Simulation summary

We ran MACE-MPA-0 (machine-learned potential) on rhombohedral Y5Lu3Sb8 (yttrium lutetium antimonide) (space group R-3m) and found that its G_VRH is 35.54 GPa, its Young's modulus (Voigt–Reuss–Hill average) is 88.91 GPa, its elastic constant C11 is 104.2 GPa, its elastic constant C12 is 31.02 GPa, its elastic constant C13 is 43.21 GPa and its elastic constant C33 is 91.88 GPa.

We ran HSE on orthorhombic ScHfPd4Si2 (scandium hafnium palladium silicide) (space group Amm2) and found that its volume is 15.8 Å^3/atom.

We ran PBEsol+DMFT on cubic CrSn12 intermetallic (space group Im-3) and found that its largest long-lived d-shell local moment in the paramagnetic state is 3.998 Bohr magnetons and its maximum instantaneous local moment of a d shell is 4.142 Bohr magnetons.

When hexagonal La2O3 (space group P-3m1) (+2% biaxial strain in the (11-20) plane) is calculated with DFT-LDA, the strain energy Es is 6.486 meV atom⁻¹ and the average in-plane stress (tensile positive) is 3.218 GPa.

When trigonal In7Sn2 intermetallic (space group P-31m) is calculated with r²SCAN, the ΔEf is 0.06 eV per atom.

When orthorhombic LaAuZn intermetallic (space group Pnma) is calculated with r²SCAN+SOC, the DOS near EF (about ±0.4 eV) is 0.642 states/eV per atom.

We ran rVV10 on tetragonal CS2 (space group P42/mnm) (at a pressure of 1 GPa) and found that its electron effective mass m* is 0.89 m_e.

We ran SevenNet-0 (machine-learned potential) on monoclinic Cu3Al5 intermetallic (space group C2/m) and found that its volume is 14.2 Å^3/atom.

When trigonal MgTlO6Br (space group P-31c) is calculated with HSE, the theoretical band-gap energy is 1.25 eV.

When V2SSe3 (space group Pmn21) (+1.5% biaxial strain in the (001) plane) is calculated with rev-vdW-DF2 (remark: doubtful: the average over energy may be far from the value at the Fermi level itself, and can even change the other way), the DOS near EF (about ±0.4 eV) is 0.652 states/eV per atom.

We ran SCAN+rVV10 on tetragonal KLiZnS2 (potassium lithium zinc sulfide) (space group I-4m2) (in the RbLiZnS2 lattice) and found that its theoretical band-gap energy is 3.02 eV.

We ran GGA-PBEsol on a nanosheet of B2NAs and found that its lowest q = 0 optical phonon frequency ν_opt (minus sign if imaginary) is 161.8 cm^-1.

When VMo2Mn6Si3 (space group C2/m) is calculated with GGA-PBEsol (remark: without LO-TO splitting), the highest Γ-point phonon frequency is 377 cm^-1.

When In3Sc2P5 (space group R-3m) is calculated with HSE, the DOS near EF (about ±0.2 eV) is 0.137 states/eV per atom.

When tetragonal Pt5NiPdSi2 (platinum nickel palladium silicide) (space group I-4m2) is calculated with r²SCAN, the ΔEf is -0.39 eV per atom.

When LaCu2AsP (space group Cmmm) is calculated with AM05 (remark: doubtful: it includes the strain energy of another functional's geometry), the energy relative to the Cmcm ordering is 2.326 meV atom⁻¹.

We ran GGA-PBEsol on Ti2NbTe4 (space group C2/m) and found that its magnetization M is 0.09 Bohr magnetons per atom.

We ran PET-OMAD-S (machine-learned potential) on hexagonal Pd2Si3 (palladium silicide) (space group P63/mmc) and found that its elastic constant C44 is 43.95 GPa, its polycrystalline Poisson's ratio ν (Hill average) is 0.382, its polycrystalline longitudinal elastic wave velocity vl is 5.581 km/s, its shear sound speed (polycrystalline) is 2.441 km/s and its Debye temperature (elastic) is 328.5 K.

When NaAgS (space group Cmme) is calculated with SevenNet-0 (machine-learned potential), the ΔEf is -0.62 eV per atom.

We ran SevenNet-l3i5 (machine-learned potential) on monoclinic Pt7NiGe4 (platinum nickel germanide) (space group C2/m) and found that its G_VRH is 29.00 GPa, its Young's modulus (Voigt–Reuss–Hill average) is 82.67 GPa, its polycrystalline Poisson's ratio ν (Hill average) is 0.425, its polycrystalline longitudinal elastic wave velocity vl is 3.803 km/s, its shear sound speed (polycrystalline) is 1.371 km/s and its Debye temperature (elastic) is 186.5 K.

When monoclinic Ca4FeNi2C5 (calcium iron nickel carbide) (space group C2/m) (ε_biax = -1.5% in the (001) plane) is calculated with HSE (remark: not the ground state), the theoretical band-gap energy is 0.00 eV.

We ran GGA-PBEsol on trigonal Mo4Co3Ni3 intermetallic (space group P3m1) and found that its volume is 12.6 Å^3/atom.

We ran GGA-PBEsol on Y8P4TeSe3 (space group Imm2) (at 0.5 GPa) and found that its DOS near EF (about ±0.4 eV) is 0.358 states/eV per atom.

We ran DFT-LDA on rhombohedral Ag2HfSO6 (space group R3) (remark: doubtful: it includes the strain energy of another functional's geometry) and found that its ΔEf is -1.53 eV per atom.

We ran r²SCAN on tetragonal Ti5WRu4 intermetallic (space group P4/mmm) and found that its volume is 14.7 Å^3/atom.

We ran r²SCAN on rhombohedral Lu4Sb2BiAs (space group R3m) (R3m-ordered, unlike-pair fraction 20%) and found that its volume is 27.0 Å^3/atom.

When cubic MgTiFe4 intermetallic (space group F-43m) is calculated with DFT-LDA, the elastic constant C44 is 115.0 GPa, the largest atomic spin magnetic moment is 1.344 Bohr magnetons, the magneto-crystalline anisotropy energy per atom (positive values indicate an easy axis) is 0.000 meV atom⁻¹, the magnetocrystalline anisotropy energy density (positive for an easy axis) is 0.000 MJ/m³, the orbital moment of the most magnetic element is 0.037 Bohr magnetons and the polycrystalline Poisson's ratio ν (Hill average) is 0.281.

We ran PBEsol+U+SOC on trigonal Pu2O2S (space group P-3m1) (uniaxial strain ∥ [0001]: +0.8%) and found that its theoretical band-gap energy is 0.97 eV.

When MoCo3Si4 (space group R3) is calculated with MACE-MPA-0 (machine-learned potential) (remark: without LO-TO splitting), the highest Γ-point phonon frequency is 407 cm^-1.

When orthorhombic ZrCo5NiGe6 (zirconium cobalt nickel germanide) (space group Cmm2) (ε_biax = -1% in the (010) plane) is calculated with PBEsol+DMFT, the largest long-lived d-shell local moment in the paramagnetic state is 0.234 Bohr magnetons, the maximum instantaneous local moment of a d shell is 1.406 Bohr magnetons and the effective mass enhancement is 1.352.

We ran MACE-MPA-0 (machine-learned potential) on triclinic CuAlSTe (space group P1) and found that its bulk modulus B0 is 54 GPa.

When Heusler TaCo2Al (ε_biax = +1% in the (001) plane) is calculated with PBEsol+DMFT, the largest long-lived d-shell local moment in the paramagnetic state is 0.492 Bohr magnetons, the maximum instantaneous local moment of a d shell is 1.457 Bohr magnetons and the effective mass enhancement is 1.880.